compound & symmetry & case & functional & remark & result \\
\hline
copper (Cu) & Fm$\bar{3}$m & freestanding 3.03-nm-thick (110)-oriented thin film, 24 atomic layers & PBEsol on rescaled r2SCAN geometries & not checked against measurements & energy per atom relative to the bulk crystal at 0 K 0.087 eV atom⁻¹; effective surface energy γ$_{eff}$ at 0 K (excess energy per nominal area) 1.87 J/m² \\
wolfram (W) & Im$\bar{3}$m & free-standing [110] NW (diameter 1.04 nm), 24 atoms per repeat & RPBE on rescaled r2SCAN geometries & not checked against measurements & energy per atom relative to the bulk crystal at 0 K 1.327 eV atom⁻¹; effective surface energy γ$_{eff}$ at 0 K (excess energy per nominal area) 3.41 J/m² \\
CoSi & P213 & free-standing 0.65 nm diameter [100] nanowire, 14 atoms per repeat, as Co7Si7 & RPBE on rescaled r2SCAN geometries & not checked against measurements; partly reconstructed from the ideal cut & energy per atom relative to the bulk crystal at 0 K 0.833 eV atom⁻¹; effective surface energy γ$_{eff}$ at 0 K (excess energy per nominal area) 2.01 J/m² \\
elemental ruthenium (Ru) & P6$_3$/mmc & free-standing [0001] NW (diameter 0.8 nm), 16 atoms per repeat & RPBE on rescaled r2SCAN geometries & not checked against measurements & energy per atom relative to the bulk crystal at 0 K 1.310 eV atom⁻¹; effective surface energy γ$_{eff}$ at 0 K (excess energy per nominal area) 3.05 J/m² \\
copper dialuminide (CuAl$_2$) & I4/mcm & free-standing [100] NW (diameter 0.6 nm), 12 atoms per repeat, as Al8Cu4 & r²SCAN & not checked against measurements; partly reconstructed from the ideal cut & energy per atom relative to the bulk crystal at 0 K 0.914 eV atom⁻¹; effective surface energy γ$_{eff}$ at 0 K (excess energy per nominal area) 1.54 J/m² \\
nickel monosilicide (NiSi) & Pnma & free-standing [100] NW (diameter 1.09 nm), 40 atoms per repeat, as Ni20Si20 & r²SCAN & not checked against measurements; partly reconstructed from the ideal cut & energy per atom relative to the bulk crystal at 0 K 0.534 eV atom⁻¹; effective surface energy γ$_{eff}$ at 0 K (excess energy per nominal area) 1.96 J/m² \\
osmium (Os) & P6$_3$/mmc & free-standing [10$\bar{1}$0] NW (diameter 0.55 nm), 8 atoms per repeat & PBEsol on rescaled r2SCAN geometries & not checked against measurements & energy per atom relative to the bulk crystal at 0 K 2.622 eV atom⁻¹; effective surface energy γ$_{eff}$ at 0 K (excess energy per nominal area) 4.13 J/m² \\
TaN & P-6m2 & free-standing 1.01 nm thick (0001) film, 7 atomic layers, both faces Ta-terminated & PBEsol on rescaled r2SCAN geometries & not checked against measurements & excess energy with respect to bulk at 0 K with metallic tantalum as the reference for surplus atoms 0.450 eV atom⁻¹; E$_{excess}$/A$_{nominal}$ at 0 K (surplus atoms vs. metallic Ta) 3.41 J/m² \\
molybdenum (Mo) & Im$\bar{3}$m & freestanding 2.9-nm-thick (110)-oriented thin film, 13 atomic layers & RPBE on rescaled r2SCAN geometries & not checked against measurements & energy per atom relative to the bulk crystal at 0 K 0.182 eV atom⁻¹; effective surface energy γ$_{eff}$ at 0 K (excess energy per nominal area) 2.66 J/m² \\
titanium disilicide (TiSi$_2$) & Fddd & free-standing [100] NW (diameter 1.21 nm), with a the shortest axis and c the longest, 39 atoms per repeat, as Ti13Si26 & PBEsol on rescaled r2SCAN geometries & not checked against measurements; partly reconstructed from the ideal cut & energy per atom relative to the bulk crystal at 0 K 0.604 eV atom⁻¹; effective surface energy γ$_{eff}$ at 0 K (excess energy per nominal area) 2.10 J/m² \\
RhSi & Pnma & free-standing 0.43 nm diameter [100] nanowire, 6 atoms per repeat, as Rh3Si3 & RPBE on rescaled r2SCAN geometries & not checked against measurements; partly reconstructed from the ideal cut & energy per atom relative to the bulk crystal at 0 K 1.312 eV atom⁻¹; effective surface energy γ$_{eff}$ at 0 K (excess energy per nominal area) 1.63 J/m² \\
AlPt & P2$_1$3 & free-standing [100] NW (diameter 0.87 nm), 20 atoms per repeat, as Al10Pt10 & PBEsol on rescaled r2SCAN geometries & not checked against measurements & energy per atom relative to the bulk crystal at 0 K 0.820 eV atom⁻¹; effective surface energy γ$_{eff}$ at 0 K (excess energy per nominal area) 1.98 J/m² \\
titanium trialuminide (Al$_3$Ti) & I4/mmm & free-standing [110] NW (diameter 0.61 nm), D022 structure, 10 atoms per repeat, as Al7Ti3 & r²SCAN & not checked against measurements; magnetic here, unlike the bulk, perhaps spuriously & excess energy with respect to bulk at 0 K with metallic titanium as the reference for surplus atoms 1.298 eV atom⁻¹; E$_{excess}$/A$_{nominal}$ at 0 K (surplus atoms vs. metallic Ti) 2.02 J/m² \\
iridium (Ir) & Fm$\bar{3}$m & freestanding 2.31-nm-thick (100)-oriented thin film, 12 atomic layers & RPBE on rescaled r2SCAN geometries & not checked against measurements & energy per atom relative to the bulk crystal at 0 K 0.206 eV atom⁻¹; effective surface energy γ$_{eff}$ at 0 K (excess energy per nominal area) 2.62 J/m² \\
rhodium aluminide (RhAl) & Pm$\bar{3}$m & free-standing [110] NW (diameter 1.52 nm), 58 atoms per repeat, as Al29Rh29 & r²SCAN & not checked against measurements; magnetic here, unlike the bulk, perhaps spuriously & energy per atom relative to the bulk crystal at 0 K 0.545 eV atom⁻¹; effective surface energy γ$_{eff}$ at 0 K (excess energy per nominal area) 2.52 J/m² \\
columbium (Nb) & Im$\bar{3}$m & free-standing [111] NW (diameter 0.99 nm), 12 atoms per repeat & r²SCAN & not checked against measurements; the relaxation wasn't fully converged; magnetic here, unlike the bulk, perhaps spuriously & energy per atom relative to the bulk crystal at 0 K 1.087 eV atom⁻¹; effective surface energy γ$_{eff}$ at 0 K (excess energy per nominal area) 2.35 J/m² \\